gaseous Ag(N2), name: (dinitrogen)silver
functional: binary-encounter-Bethe (BEB) theory on G0W0 levels//ωB97X-D3(BJ)
remark: not checked against measurements
Maxwell-averaged electron ionisation rate coefficient ⟨σv⟩ at Te = 2 eV: 7.5e-16 m³/s
Maxwell-averaged electron ionisation rate coefficient ⟨σv⟩ at Te = 3 eV: 3.7e-15 m³/s
Maxwell-averaged electron ionisation rate coefficient ⟨σv⟩ at Te = 5 eV: 1.7e-14 m³/s
Maxwell-averaged electron ionisation rate coefficient ⟨σv⟩ at Te = 10 eV: 7e-14 m³/s

free-standing Hf₀.₅Zr₀.₅O₂ slab (parent phase: polar orthorhombic Pca21, orientation: (010), cation layers: 6), polar axis c, Hf and Zr in alternate planes, 2×1 cell, bare, doped with 2 Gd for Hf and 1 O vacancy per 53 Å² cell, dopants in the second cation layer
functional: r2SCAN on r2SCAN+rVV10 geometries
remark: not checked against measurements; includes a move of the O vacancy to the surface
E_sol (from bixbyite Gd₂O₃, releasing m-HfO₂): -0.079 eV per Gd
change in the vacuum level difference across the slab relative to the undoped slab (surface closer to the dopants minus surface farther away): -0.81 eV

CH₃CH₂I* → CH₃CHI* + H* on Ru(0001) precovered with 9.8 CO/nm², 1.02 nm² cell
functional: harmonic transition-state theory on optB88-vdW//rev-vdW-DF2
remark: the same calculation in rev-vdW-DF2 missed its lab check on clean surfaces' barriers; an adsorbed state may be short-lived; further bonds break past the saddle
log10 of the reverse rate constant in s⁻¹ at 300 °C, per site at unit coverages: 9.0

C [Fd-3m], Mg on C's site next to a vacancy of C, charge -1, spin 3/2, about C2h symmetry, nucleus: C with 3 C at 1.50 to 1.51 Å and 1 Mg at 2.06 Å, 2.77 Å from the atom with the most spin, mean of 2 alike
functional: r2SCAN on HSE06 geometries
remark: the ground state is unsure; in a test radical the isotropic part was over 25% off the all-electron value
isotropic ¹³C hyperfine coupling constant: 29.3 MHz
anisotropic ¹³C HFC A_aniso (A∥ = A_iso + 2A_aniso): 9.28 MHz